Computed values

BiScO4 [I4_1md, no. 109] / r2SCAN meta-GGA / ΔHf: -2.12 eV per atom
Y3NiSn2 [Pnma, no. 62] / r2SCAN meta-GGA / crystallographic density Dx: 6.11 g/cc / energy relative to competing phases: 5 meV/atom / E_coh per atom: 4.69 eV per atom / N(EF): 0.50 per eV per atom
Ba3Fe2TiO8 [P4/mmm] / r2SCAN+U / shear elastic modulus: 79 GPa / Young's modulus E: 199 GPa
Ge26Te3Se [Pm, no. 6] / r2SCAN+rVV10 / crystallographic density Dx: 5.38 g/cc / energy relative to competing phases: 45 meV/atom / E_coh per atom: 3.85 eV per atom
TiNb6MoO20 [Pm] / rev-vdW-DF2 / volume: 13.9 Å3/atom
BaCu4Ag [Cmmm] / r2SCAN meta-GGA / ΔHf: 0.00 eV per atom
CoRu3 [P6_3/mmc, no. 194] / r2SCAN meta-GGA / ΔHf: 0.13 eV per atom
Li5Ni3N3 [P-62m] / r2SCAN meta-GGA / net magnetic moment μ: 0.00 μB per atom